α-cristobalite SiO₂(101) slab with single (Q3) silanols at a coverage of 4.9 nm⁻², Sb atom (in C8H23OSb2Si2; bonded to 2 Si and Sb) of the adsorbed product of the step O-Sb(OEt)2* + Sb(SiMe3)3 → O-Sb(OEt)(Sb(SiMe3)2)* + SiMe3(OEt) (earlier: Sb(OEt)3 binds at O-H and loses OEt as EtOH), adsorbate coverage of 0.61 per nm²
functional: r²SCAN ΔSCF on r²SCAN+rVV10 geometries
remark: not checked against measurements; the product may have lower forms; less sure, as electrons probably drifted into a level that the hole pulls down
core-level Sb 3d5/2 binding-energy shift (relative to Sb bonded to 3 Si in gaseous Sb(SiMe3)3): 0.46 eV
final-state (screening) part of the Sb 3d5/2 shift (relative to Sb bonded to 3 Si in gaseous Sb(SiMe3)3): -0.70 eV

bare Pt(111), F atom (in F5W; bonded to W; F-W 1.87 Å) of the adsorbed product of the step WF6 → WF5* + F*, coverage 0.94 per nm²
functional: r²SCAN ΔSCF on r²SCAN+rVV10 geometries
remark: not checked against measurements; the program warned about the relaxation's electronic state; the product may have lower forms; a charge-transfer final state, so the main line may lie higher
core-level F 1s binding-energy shift (relative to F bonded to W in gaseous WF6, after adding the adsorbate-free surface's work function): -4.09 eV
final-state (screening) part of the F 1s shift (relative to F bonded to W in gaseous WF6, after adding the adsorbate-free surface's work function): -2.67 eV

N dangling bond (backed by two Si) with added F near the interface of Si₃N₄ on the polar faces of Al₀.₂₅Ga₀.₇₅N, a-Si₃N₄/Al₀.₂₅Ga₀.₇₅N(0001̄) N-face, interface 2, 4.6 Å into the a-Si₃N₄
functional: TASK
remark: one site in one model; a lower structure may be missing; the passivant doesn't stay bonded at the defect; the defect moves or rebonds away from this site; a nearby site is lower; a lower state of another sort isn't counted; the same calculation in HSE06 missed its lab check
transition level above valence band of Al0.25Ga0.75N (0/-1): 1.34 eV

intermediate of the gas-phase ligand exchange Ni(acac)2 + AlH(CH3)2 → NiH(acac) + Al(acac)(CH3)2, triplet, with both the old and the new bonds; acac: acetylacetonate
functional: ωB97M-V//ωB97X-D3(BJ)
remark: not checked against measurements; a ground state's spin is unsure
enthalpy at 298 K relative to the separated reactants: -153.0 kJ/mol

(0001)-oriented 4H-SiC in which every outermost silicon atom carries one hydrogen atom, etch step (*C)3Si• + F2(g) → (*C)3SiF + F(g) (the dangling bond taking F from F2), 0.98 nm² surface cell
functional: HSE06-D3(BJ)//r²SCAN+rVV10
remark: on the hexagonally stacked one of this polytype's two terraces
theoretical gap of the thin slab with its surface states (before the step): 2.21 eV
highest occupied level of the slab (before the step, relative to vacuum): -5.63 eV
lowest unoccupied level of the slab (before the step, relative to vacuum): -3.42 eV

monoclinic ZrO₂ (space group No. 14), Nb_Zr–F_O center, charge state 0, S = 1, O site with 3 Zr neighbors at 2.09 Å on average, approximate C1 symmetry
functional: hybrid DFT (HSE06)
net spin on all the F atoms: 0.06 electrons
net spin on all the Nb atoms: 1.50 electrons
net spin on all the O atoms: 0.35 electrons
net spin on all the Zr atoms: 0.09 electrons

clean iridium (111) surface, ordered monolayer of the thiol C11H22S (R-SH → RS* + ½ H2, R = undec-10-enyl), grafting density 5.24 molecules/nm², 1 per simulation cell
functional: BEEF-vdW on rev-vdW-DF2 geometries
remark: not checked against measurements; a thicker slab probably binds a little more strongly
reaction energy per molecule (from the uncoated surface and the gas, negative if favourable): -1.89 eV

Si₂H₆* on Si-terminated NbSi₂(101̄2) precovered with 13.7 Si*/nm², surface cell area 1.53 nm²
functional: optB88-vdW//rev-vdW-DF2
remark: the same calculation in rev-vdW-DF2 missed its lab check on clean surfaces; the layer has a lower arrangement that the search missed
adsorption energy (negative if bound): -0.54 eV

amorphous In-Zn-O with In:Zn = 2:1, 24 Zn atoms, undefected host, quenched structure no. 5
functional: DFT (r2SCAN)
remark: not checked against measurements; a learned potential made the glass
standard deviation over atoms of the initial-state Zn 1s shift: 0.25 eV
lowest initial-state Zn 1s binding-energy shift (relative to their mean): -0.63 eV
highest initial-state Zn 1s binding-energy shift (relative to their mean): 0.35 eV

Al₃Pd₂(101̄0) slab (space group No. 164), D513 structure, 18.2 Å slab, relaxed in the 1×1 cell, cut between atomic planes 1.22 Å apart, with Al outermost on one side and Pd and Al on the other, on the side cut with Al outermost, for the Pd atom 1.08 Å below the outermost atom
functional: DFT (r2SCAN)
outward displacement from the bulk site: 0.07 Å
lateral displacement from the bulk site: 0.07 Å
Bader charge: -2.75 e
shortest Pd-Al distance: 2.398 Å

hydroxylated anatase TiO₂(001) (4.7 terminal OH nm⁻²), reaction O-H* + Ti(C5Me5)(OMe)3 → O-Ti(C5Me5)(OMe)2* + MeOH (first ligand exchange), 1.28 nm² surface cell
functional: r²SCAN+rVV10
Bader charge of the reacting H atom at the transition state: 0.65 e
Bader charge of the reacting Ti atom at the transition state: 2.12 e

coherent epitaxial film of Al₀.₂₅Ga₀.₇₅N on the (0001) surface of GaN, N atom (bonded to 1 Al at 1.92 Å and 3 Ga at 1.94 to 1.97 Å; 3.2 Å from the defect's centre; 1.0 Å into the Al0.25Ga0.75N from the interface at the Ga face (0001) of GaN) at an N vacancy (charge +1; 1.6 Å into the GaN from the interface at the Ga face (0001) of GaN) in a stack
functional: hybrid DFT (HSE06)
remark: one small model of the interface; the alloy is an ordered stand-in
intrinsic-atomic-orbital (IAO) charge of N (ground state): -0.89 e

amorphous In-Ga-Zn oxide (In:Ga:Zn = 1:2:1), Ga atom (bonded to 4 O; 3.61 Å from the defect) at an O vacancy holding one H (charge +1; as H on metal; the missing O was bonded to 1 In and 2 Ga; nearest metals Ga at 1.8 Å, Ga at 2.2 Å, In at 3.3 Å, In at 3.4 Å and Ga at 3.5 Å)
functional: DFT (r2SCAN)
remark: such values missed their lab check; a learned potential made the glass
quadrupole coupling C_Q of ⁷¹Ga: 16.3 MHz
field-gradient asymmetry η: 0.84

Si₀.₅Ge₀.₅(100)-(2×1) with the single dangling bond of every dimer atom passivated by H, band of the symmetric Si-C stretch of CH3 bonded to Si (one mode per cell) at the reacting site after the step Si-H* + SiMe3(NMe2) → Si-SiMe3* + HNMe2, cell area 1.2 nm²
functional: r²SCAN+rVV10
remark: not checked against measurements; one random arrangement of the alloy; the product may have lower forms
infrared intensity (per cell, field normal to the surface): 4.8 km/mol

interstitial Cl in amorphous In-Ga-Zn oxide (In:Ga:Zn = 1:1:4), mean over sites
functional: DD-PBE0 + transition-state theory with r²SCAN prefactors
remark: a learned potential made the glass; not checked against measurements; a lower hop is often missed; one hop doesn't show how mobile it is
log10 of the lowest-barrier hop's rate per second (charge -1, Cl moves to another place, at 100 °C): -8.8
log10 of the lowest-barrier hop's rate per second (charge -1, Cl moves to another place, at 250 °C): -2.8
log10 of the lowest-barrier hop's rate per second (charge -1, Cl moves to another place, at 400 °C): 0.5

diamond cubic Si, Tiᵢ, charge 0, spin 1, about C3v symmetry, nucleus: Ti with 10 Si at 2.43 to 2.78 Å, part of the defect and with the most spin
functional: DD-PBE0 on HSE06 geometries
remark: not checked against measurements; the ground state is unsure
quadrupole coupling eQVzz/h of ⁴⁷Ti: -6.94 MHz